| Compound | Symmetry | Case | Method | Result |
|---|---|---|---|---|
| molybdenum disilicide | - | (001)-oriented film, ≈8 Å thick, Si → Ge substitution at the outermost Si sites | LDA | mean distance to the nearest neighbour 2.579 Å; height between the outermost atoms 6.566 Å; distance from a replaced site to the nearest atom of the rest of the film 2.628 Å |
| B20 RhSn(001) surface | - | 5.1 Å thick layer | LDA | mean distance to the nearest neighbour 2.604 Å; distance between the film's outermost nuclei 3.417 Å; shortest distance between two atoms 2.567 Å |
| CoAlO3 (cobalt aluminum oxide) | #148 | (10-11) surface plane, 7.9 Å thick layer | PBEsol | mean distance to the nearest neighbour 1.816 Å; distance between the film's outermost nuclei 7.582 Å |
| Ta-Cu compound TaCu | #166 | (10-10) surface plane, 6.4 Å thick layer | PBEsol | mean distance to the nearest neighbour 2.605 Å; distance between the film's outermost nuclei 5.787 Å; shortest distance between two atoms 2.464 Å |
| AuCu3-type LaBi3(111) surface | - | 5.8 Å thick layer | PBE | mean distance to the nearest neighbour 3.395 Å; distance between the film's outermost nuclei 2.988 Å; shortest distance between two atoms 3.391 Å |
| Zintl phase sodium thallide(001) surface | - | 7.5 Å thick layer | PBEsol | mean distance to the nearest neighbour 3.252 Å; distance between the film's outermost nuclei 6.379 Å; shortest distance between two atoms 3.183 Å |
| aluminum antimonide(110) surface | #216 | 8.7 Å thick layer | PBEsol | mean distance to the nearest neighbour 2.652 Å; distance between the film's outermost nuclei 7.105 Å; shortest distance between two atoms 2.642 Å |
| 4H-tin(IV) sulfide | #186 | two-dimensional crystal, 1-layer-thick film | PBE+D3(BJ) | mean distance to the nearest neighbour 2.581 Å; height between the outermost atoms 2.967 Å; lattice constant a 3.658 Å |
| MgZnSSe | P3m1 | (11-20) surface, 6.0 Å film | PBEsol | mean distance to the nearest neighbour 2.353 Å; distance between the film's outermost nuclei 4.505 Å; shortest distance between two atoms 2.257 Å |
| boron nitride | #42 | two-dimensional crystal, 4 ML | rev-vdW-DF2 | mean distance to the nearest neighbour 1.449 Å; height between the outermost atoms 9.914 Å; mean spacing of the layers 3.304 Å |
| delafossite CuRhO2(10-10) surface | - | 3.6 Å thick layer | PBE | mean distance to the nearest neighbour 1.841 Å; distance between the film's outermost nuclei 2.978 Å; shortest distance between two atoms 1.800 Å |
| Ag-Al compound AgAl3 | #166 | (010) surface plane, 7.2 Å thick layer | PBEsol | mean distance to the nearest neighbour 2.748 Å; distance between the film's outermost nuclei 5.689 Å; shortest distance between two atoms 2.727 Å |
| ScNbSiGe(010) surface | #26 | 10.4 Å thick layer | PBEsol | mean distance to the nearest neighbour 2.560 Å; distance between the film's outermost nuclei 9.522 Å; shortest distance between two atoms 2.483 Å |
| AlVC2 | P63mc | (10-10) surface, 8.5 Å film | PBEsol | mean distance to the nearest neighbour 1.929 Å; distance between the film's outermost nuclei 7.313 Å; shortest distance between two atoms 1.850 Å |
| Hf3ZrSeS7 | - | sheet | r2SCAN | mean distance to the nearest neighbour 2.550 Å; height between the outermost atoms 3.089 Å; lattice constant a 3.668 Å; lattice constant b 12.70 Å; mean distance from S to its 3 nearest neighbours 2.549 Å; mean distance from Se to its 3 nearest neighbours 2.672 Å |
| D022 tantalum trialuminide(100) surface | - | 3.9 Å thick layer | PBE | mean distance to the nearest neighbour 2.682 Å; distance between the film's outermost nuclei 1.902 Å; shortest distance between two atoms 2.653 Å |